{"compound": "CH₂CCHC(a) → CHCCHC(a) + H(a) on the Ru(101̄1) facet", "method": "harmonic transition-state theory on rev-vdW-DF2", "remark": "this method missed its lab check on barriers", "log10 of the forward rate constant in s⁻¹ (200 °C)": 11.1, "log10 of the forward rate constant in s⁻¹ (300 °C)": 11.5, "log10 of the forward rate constant in s⁻¹ (400 °C)": 11.8, "log10 of the backward rate constant in s⁻¹ (300 °C, per site at unit coverages)": 7.2}
{"compound": "surface reaction Mo(PF₂)(PF₃)₂_ads → Mo(PF₂)(PF₃)_ads + PF₃_ads over Mo(110)", "method": "harmonic transition-state theory on optB88-vdW//rev-vdW-DF2", "remark": "the same calculation in rev-vdW-DF2 missed its lab check on barriers; further bonds break past the saddle", "log10 of the forward rate constant in s⁻¹ (200 °C)": 8.5, "log10 of the forward rate constant in s⁻¹ (300 °C)": 9.2, "log10 of the forward rate constant in s⁻¹ (400 °C)": 9.7, "log10 of the backward rate constant in s⁻¹ (300 °C, per site at unit coverages)": 3.0}